Simulation summary

monoclinic Sn3RaS4 (Pm, monoclinic) | r²SCAN+rVV10 shifted to the HSE06 gap | calculated E_onset − Eg: 0.01 eV | direct absorption onset at α = 10 μm⁻¹: 2.20 eV | α_dir(589 nm): 7.4 per μm | ideal PCE at 0.5 μm absorber thickness (direct transitions only): 31.9 %
cubic Ag6MgCa12 (Im-3, cubic) | r2SCAN meta-GGA | real part of the relative permittivity at 633 nm: -9.7 | imaginary part of the dielectric function at 633 nm: 7.0
rhombohedral Tb3PmNa4S8 (R-3m, rhombohedral) | r²SCAN shifted to the HSE06 gap | n(E ⊥ c) at 589 nm: 2.39 | refractive index nc at 589 nm: 2.24
La4Zn2Ga (R-3m) | r2SCAN meta-GGA | spectral width of the hyperbolic regime: 0.00 eV | average interband ε₂ between 800 and 2500 nm: 39
K2Mg[B6O7(OH)6]2·4H2O (P-1) | r2SCAN meta-GGA | linear pressure coefficient of Eg: 178 meV/GPa | calculated V(dE_g/dV): -3.97 eV | calculated aV (lowest direct gap): -3.97 eV | bulk modulus B: 22.3 GPa
cubic Mg3AgS4 (Pm-3m, cubic) | r2SCAN meta-GGA (remark: metallic, and in good metals electrons carry most of the heat) | bulk-to-shear modulus ratio: 1.70 | longitudinal acoustic velocity: 6.42 km/s | transverse sound velocity: 3.69 km/s | mean acoustic wave velocity: 4.09 km/s | Debye temperature θD: 467 K | minimal lattice thermal conductivity (k_min): 1.1 W/(m K)
orthorhombic InZnLa2Se5 (Cmc21, orthorhombic) | r²SCAN+rVV10 | average volume per atom: 25.1 A^3/atom
Lu2Ni17 (P63/mmc) | r2SCAN meta-GGA | Lu 5d contribution to N(EF) in states per eV per Lu atom: 0.21 | Lu 4f contribution to N(EF) in states per eV per Lu atom: 0.002 | Ni 3d contribution to N(EF) in states per eV per Ni atom: 1.01
rhombohedral PdMgY2O6 (R-3, rhombohedral) | r2SCAN meta-GGA | average volume per atom: 11.5 A^3/atom
Mg2NiRh2PdZn2 (P-4m2) | r2SCAN meta-GGA | density of states at the Fermi level: 0.36 per eV per atom
monoclinic strontium monofluorophosphate (P21/c, monoclinic) | r2SCAN meta-GGA | valence-band hole effective mass at an angle of 25° to a: 7.3 m_e | hole effective mass along the b axis: 7.4 m_e | m* of holes at 25° from the normal to (001): 19 m_e
cubic Cu3BaS3 (Pm-3n, cubic) | r2SCAN meta-GGA | absorption cross section per unit volume of a small sphere in water from 400 to 700 nm: 2.5 μm²/μm³ | absorption cross section per unit volume of a small sphere in water from 700 to 1350 nm: 18 μm²/μm³